Simulation summary

crystal, symmetry, case, functional, remark, result
Hf4N5Nb, I4/mmm, -, r2SCAN, -, atomic volume 11.4 Å3/atom
CdInPtZn, P4mm, -, MACE-MPA-0 (machine-learned potential), -, Voigt–Reuss–Hill shear modulus 21.63 GPa; isotropic Young's modulus in the Voigt–Reuss–Hill (VRH) scheme 59.85 GPa; elastic stiffness coefficient c11 88.31 GPa; elastic stiffness coefficient c12 76.33 GPa; elastic stiffness coefficient c13 72.14 GPa; elastic stiffness coefficient c33 188.2 GPa
Si2WZr, Pmc21, on the lattice of WTiSi2, r2SCAN, -, avg. NN distance rNN 2.465 Å; mean bond length between the Zr site and its 7 nearest neighbours 2.591 Å
Al3Ir, R-3m, "-2.4% uniaxial strain along [1-100], other dimensions held", LAK, doubtful, average vF 7.018 10⁵ m/s
Se6Sn2V, P-3m1, +3.38% shear strain between [11-20] and [0001], PBE+D3(BJ), -, avg. NN distance rNN 2.646 Å; shortest bond length from Sn to its first coordination sphere 2.692 Å; longest Sn–neighbour distance in the first coordination sphere 2.713 Å
NiCu, P-6m2, -, MACE-MPA-0 (machine-learned potential), -, atomic volume 11.4 Å3/atom
InCu7O4, C2/m, -2% biaxial strain in the (001) plane, HSE06+D3(BJ), -, theoretical min. direct gap 1.291 eV
Mn2O7Ta2, Fd-3m, spins ferromagnetic, r2SCAN, -, magnetic moment 0.91 μ_B/atom